hexagonal Ca₅As₃(101̄1) slab [P6₃/mcm, #193], terminated by CaAs over Ca | r²SCAN+rVV10 | work function: 3.13 eV
trigonal Ba₉Sn₃N₂(101̄0) slab [P3̄m1, #164], terminated by 2 Ba over SnN and, on the other side, terminated by BaSn over 2 Ba | r2SCAN | mean surface energy: 0.47 J/m² | mean tensile surface stress averaged over directions: 0.2 N/m
LiPrO2 [P21/c], (001) surface, ending in O over LiPrO | r2SCAN | outer atoms move out from slab middle (O): -0.26 Å
orthorhombic Si₂N₂O [Cmc2₁, #36], substitutional P impurity at the Si site adjacent to a substitutional P impurity at the Si site | HSE06 (remark: some electrons of P_Si–P_Si(-4) may be the host's own; P_Si–P_Si(-4) may not be converged) | net spin moment (charge -4): 0 μB
ZnInGaO4 [R3m], As on In's site, in the growth that favours it most | r²SCAN with HSE06 band edges | formation energy with Fermi level at valence band top (charge +2): -3.11 eV | formation energy with Fermi level at valence band top (charge 0): 1.79 eV
orthorhombic InGaAlSb₃ [Imm2, #44], substitutional Mg impurity at the Ga site | HSE06 | transition level above valence band (0/-1): 0.02 eV | transition level below conduction band (0/-1): 0.93 eV
hexagonal LaGa₂(101̄0) slab [P6/mmm, #191], terminated by a half-occupied layer of La over Ga | r2SCAN | work function: 2.64 eV
DyAl3Cl12 [P3112], interstitial H | r²SCAN+rVV10 with HSE06 band edges (remark: 4f levels left out) | transition level above valence band (+1/-1): 2.92 eV | transition level below conduction band (+1/-1): 2.79 eV
cubic La₂Fe₂O₇ [Fd3̄m, #227] | r2SCAN | formation energy: -2.46 eV per atom
η-Mn₃N₂, Ge at infinite dilution | r2SCAN (remark: it replaces Mn) | heat of solution at saturation: 2.14 eV | change of volume: 3.2 Å³ per solute atom
CuGa4AlTe8 [P-42m], (001) surface, ending in half a plane of Cu over 2 Te, from the bulk band edges | HSE06 | ionization energy: 5.28 eV
tetragonal BiAl₂S₄ [P4/nnc, #126], substitutional O impurity at the S site | HSE06 | transition level above valence band (+4/0): 0.59 eV | transition level below conduction band (+4/0): 2.79 eV
tetragonal SrCu₉Sn₄(101) slab [I4/mcm, #140], terminated by a half-occupied layer of Sr over Cu | r2SCAN | mean surface energy: 1.11 J/m² | mean tensile surface stress averaged over directions: 0.6 N/m
cubic ThIn₃(110) slab [Pm3̄m, #221], terminated by a half-occupied layer of In over ThIn | r2SCAN | surface energy: 1.02 J/m²
Sc2CoIn [P4/mmm], neutral In vacancy, In-rich | r2SCAN | formation energy: 2.00 eV
monoclinic C₈HN₄O₂Rb(100) slab [P2₁/c, #14], terminated by a half-occupied layer of OH over a half-occupied layer of RbCN₂, a half-occupied layer of CN, a half-occupied layer of C, a half-occupied layer of CO, a half-occupied layer of CN, a half-occupied layer of C, a half-occupied layer of C, a half-occupied layer of CN, a half-occupied layer of CO, a half-occupied layer of C, a half-occupied layer of CN, a half-occupied layer of RbCN₂, a half-occupied layer of OH and OH | r²SCAN+rVV10 | outer atoms move out from slab middle (H): -0.03 Å | outer atoms move out from slab middle (O): 0.10 Å
hexagonal BaAgP(101̄2) slab [P6₃/mmc, #194], terminated by AgP over 2 Ba, from the bulk band edges | r²SCAN+rVV10 | ionization energy: 2.89 eV
tetragonal RuGa₃ [P4₂/mnm, #136], substitutional C impurity at the Ga site, Wyckoff 4c, x = 0, y = 0.5, z = 0, in the chemical potential limit that most favors the defect | r²SCAN with HSE06 band edges (remark: further charges may be stable) | formation energy with Fermi level in mid gap: 3.05 eV
hexagonal Co₂Ta₉S₆ [P6̄2m, #189], Si at infinite dilution | r2SCAN (remark: it replaces Co; with a chemical potential of -0.43 eV for the replaced atom) | heat of solution from its element: -1.27 eV
monoclinic Ca₂Au₂InAl₃(010) slab [Cm, #8], terminated by Ca₂Au₂InAl₃ over Ca₂Au₂InAl₃ | r2SCAN | tensile surface stress averaged over directions: 1.6 N/m
zincblende ZnS, migration of the Sb interstitial, q=+1 | HSE06 (remark: this method missed its lab check) | migration barrier (in all three dimensions): 0.83 eV
spinel CuCo₂S₄(111) slab, terminated by a half-occupied layer of Co over Cu | r2SCAN | tensile surface stress averaged over directions: 0.0 N/m
cubic Sc₆Al₂O(110) slab [Fm3̄m, #225], terminated by Sc₂Al₂O over 4 Sc and, on the other side, terminated by 4 Sc over Sc₂Al₂O | r2SCAN | mean surface energy: 1.54 J/m² | mean tensile surface stress averaged over directions: 1.3 N/m
RbBaScSi3O9 [P21/c], Sr on Rb's site | r²SCAN with HSE06 band edges (remark: further charges may be stable) | unpaired electrons (charge +1): 0.00 | unpaired electrons (charge 0): 1